We ran harmonic transition-state theory on rev-vdW-DF2 on SiH₃CH₃* → CH₃* + SiH₃* on the Si-terminated C49-TiSi₂(021) surface (a < c < b) (remark: this method missed its lab check on barriers) and found that its 200 °C forward rate constant, log10(k/s⁻¹) is -3.2, its 300 °C forward rate constant, log10(k/s⁻¹) is -0.6, its 400 °C forward rate constant, log10(k/s⁻¹) is 1.2, its log10 of the reverse rate constant in s⁻¹ at 300 °C, per site at unit coverages is -9.2 and its log10 of the fraction of gas-phase collisions with the surface that lead to reaction at 300 °C is -13.5.
We ran ωB97M-V//ωB97X-D3(BJ) on electron-impact ion-pair formation from gas-phase TaCl₂(OH) giving TaCl(OH)⁺ and Cl⁻ (remark: not checked against measurements; a ground state's spin is unsure; spin-contaminated) and found that its thermochemical threshold at 0 K is 8.68 eV.
We ran PBEsol ΔSCF on r²SCAN+rVV10 geometries on a surface Zn atom (bonded to 3 O, and to C and Zn of the adsorbate; 1.4 Å below the adsorbate-free surface's top heavy atom) beside intact adsorbed ZnEt2 on bare a-InGaZnO₄ surface (adsorbate coverage of 0.86 per nm²) (remark: its lab check passed, but had no case like this; one small patch, and a learned potential made the glass; its calibration, in a metal, may not carry over; at best metastable, as a reacted form is lower) and found that its Zn 2p3/2 core ionization energy (relative to the vacuum level of the surface with no adsorbate, calibrated using one experimental peak) is 1027.25 eV.
When the reaction RuOF4(g) + SiH(CH3)3(g) → Ru(s) + SiF4(g) + CO(g) + 2 H2(g) + 2 CH3(g) is calculated with ωB97M-V with measured sublimation enthalpies (remark: this method missed its lab check), the enthalpy of reaction at 298 K is -5.56 eV.
We ran transition-state theory on HSE06-D3(BJ)//r²SCAN+rVV10 on the reaction O-[C3H9Si]* + HfCp(OMe)3 → O-Hf(C5H5)(OMe)2* + [C3H9Si]OMe (HfCp(OMe)3 = (cyclopentadienyl)trimethoxohafnium) at a full inhibitor layer of (dimethylamino)trimethylsilane (bound by SiMe3(NMe2) + H* → SiC3H9* + C2H7N; 2.8 per nm²) on amorphous SiO₂ with 4.1 OH per 100 Å² of surface (1.45 nm² slab cell, gas phase at 10 Pa) (remark: not checked against measurements; one patch of a glass that a learned potential made; the slab has a lower form; with estimated vibrations) and found that its log10[k(250 °C)/s⁻¹] for the adsorbed precursor state reacting is -9.5.
We ran LAK + Landauer transport on the asymmetric 50.1° grain boundary (2 -3 0)/(-2 8 -7) (Σ39) in CsCl-type NiAl (remark: the same calculation in r2SCAN missed its lab check on pure metals' clean boundaries; a form of nearly equal energy has another resistance) and found that its specific resistance is 0.789 fΩ m², its mean electron reflection probability for incidence from the (2 -3 0) grain is 44.4 %, its mean electron reflection probability for incidence from the (-2 8 -7) grain is 45.4 % and its G/A (Landauer) is 0.5685 ×10¹⁵ S/m².
When the 14 O atoms (those within 4 Å of the defect) at an O vacancy holding one H (charge +1; as H on metal; the missing O was bonded to 2 In and 2 Ga; nearest metals Ga at 1.8 Å, Ga at 2.1 Å, In at 2.5 Å, In at 2.5 Å and Zn at 3.2 Å) in a-InGaZnO (In:Ga:Zn = 4:2:3) is calculated with r2SCAN meta-GGA (remark: not checked against measurements; a learned potential made the glass; without the cell's charged background, about 0.2 eV higher per unit of positive charge), the initial-state contribution to the mean oxygen 1s binding-energy shift from the same atoms in the absence of the defect is 0.18 eV.
We ran DD-PBE0 on substitutional F on the O site in amorphous In-Ga-O (In:Ga = 1:2) (Fermi level at the conduction band edge, reference states ½F₂ and ½O₂, oxygen site with original nearest neighbors Ga (1.82 Å) and In (2.10, 2.21 Å)) (remark: a learned potential made the glass; not checked against measurements; one site in one model; includes a lasting rearrangement of the glass) and found that its defect formation energy E^f[X^q] for q = -1 is -0.35 eV.